First-principles data

## interstitial H in amorphous In-Sn-Zn oxide (In:Sn:Zn = 1:1:1), 150-atom sample no. 3
r²SCAN results
remark: a learned potential made the glass; not checked against measurements; the RPA puts such levels lower in energy
energy below the CB edge at which the formation energies of the most stable +1 site and the most stable -1 site cross (hydride only for charge -1): -1.21 eV

## N_O defect in a-Ga-Zn-O (Ga/Zn = 5/1), at an O site with original Ga–O bond lengths of 1.84, 1.86 and 2.01 Å
HSE results
remark: a learned potential made the glass; not checked against measurements, and a related check on crystals missed; a single hole may be bound too weakly; one site in one model; may include the glass's own relaxation; includes a lasting rearrangement of the glass
E_c − ε(+1/0): 1.97 eV
ε(+1/0) − E_v: 1.61 eV

## interstitial O in amorphous In2O3, at a site where it rests at charge 0 as a peroxide ion, with O bonded to In at 2.17 Å, In at 2.46 Å, In at 2.46 Å, and O bonded to In at 2.12 Å, In at 2.22 Å
r²SCAN results
remark: a learned potential made the glass; not checked against measurements, and a related check on crystals missed; the RPA puts such levels lower in energy; one site in one model; may include the glass's own relaxation; includes a lasting rearrangement of the glass
E_c − ε(0/−2): 0.62 eV

## interstitial O in amorphous In-Ga-Zn-O with an In:Ga:Zn atomic ratio of 3:1:2, where the defect of charge 0 is a peroxide species, first O coordinated to Ga at 1.86 Å and In at 2.27 Å, second to Zn at 2.02 Å and In at 2.32 Å
HSE06 (relaxed in HSE06) results
remark: a learned potential made the glass; not checked against measurements, and a related check on crystals missed; one site in one model
E_c − ε(0/−1): 0.15 eV
E_c − ε(−1/−2): 1.07 eV

## ScAl7N8 (Cm), interstitial P, an ordered alloy
HSE results
remark: a lower state may be missing; the guest may have taken a host atom's site; not converged with the cell's size; a charge may not be stable; the host's gap may be too narrow; this method missed its lab check
E_c − ε(−1/−3): 0.23 eV

## an interstitial O2 molecule in amorphous In-Ga-Zn oxide (In:Ga:Zn = 4:2:3), at a site beside a void where it rests at charge 0 as a triplet O2 molecule, with O bonded to Zn at 2.32 Å, Zn at 2.37 Å, and O bonded to Zn at 2.23 Å
r²SCAN results
remark: a learned potential made the glass; not checked against measurements, and a related check on crystals missed; one site in one model; includes a lasting rearrangement of the glass; in a larger cell the conduction band may take its electrons
E_c − ε(−1/−2): 0.10 eV

## self-trapped holes (a peroxide at charge +2) in amorphous In-Ga oxide (In:Ga = 1:5), on atoms within a few Å of an O at the valence-band top, with original O–Ga bond lengths of 1.77 and 1.78 Å
HSE results
remark: a learned potential made the glass; not checked against measurements, and a related check on crystals missed; a single hole may be bound too weakly; one site in one model
E_c − ε(+2/+1): 1.76 eV
E_c − ε(+1/0): 2.28 eV
ε(+2/+1) − E_v: 1.35 eV
ε(+1/0) − E_v: 0.82 eV

## (O2)_i in a-GaZnO (Ga:Zn = 1:1), adjacent to a void, where the 0 charge state is a spin-triplet O2 molecule with one O coordinated to Zn at 2.36 Å and the other to no cation
HSE results
remark: a learned potential made the glass; not checked against measurements, and a related check on crystals missed; one site in one model
E_c − ε(0/−2): 0.95 eV
E_c − ε(0/−1): 1.08 eV
E_c − ε(−1/−2): 0.82 eV

## Cl_O defect in amorphous InGaZnO4 with a low mass density of 4.75 g cm⁻³, averaged across sites
HISS results
remark: a learned potential made the glass; not checked against measurements; some of its traps are shallow in r2SCAN, and may ionise in a larger cell
E_c − ε(+1/−1): 0.18 eV

## an interstitial O2 molecule in amorphous In-Ga oxide (In:Ga = 2:1), at a site beside a void where it rests at charge 0 as a triplet O2 molecule, with O bonded to In at 2.33 Å, In at 2.52 Å, and O bonded to In at 2.64 Å, In at 2.65 Å
r²SCAN results
remark: a learned potential made the glass; not checked against measurements, and a related check on crystals missed; one site in one model
E_c − ε(−1/−2): 0.57 eV

## Ag substituting for N in free-standing single-layer h-BN
r²SCAN+rVV10 + SOC results
remark: the conduction band edge is a weakly bound state; such values missed their lab check
E_c − ε(+2/+1): 6.35 eV
E_c − ε(+1/0): 4.18 eV
E_c − ε(0/−1): 0.64 eV